{"compound": "gallium fluoride", "space_group": "No. 167", "system": "at 600 K", "method": "r2SCAN", "50% thermal conductivity accumulation frequency [1/cm]": 83, "90% thermal conductivity accumulation frequency [1/cm]": 276}
{"compound": "Ca6GeO8", "space_group": "No. 225", "system": "at 600 K", "method": "r2SCAN", "50% thermal conductivity accumulation frequency [1/cm]": 78, "90% thermal conductivity accumulation frequency [1/cm]": 229}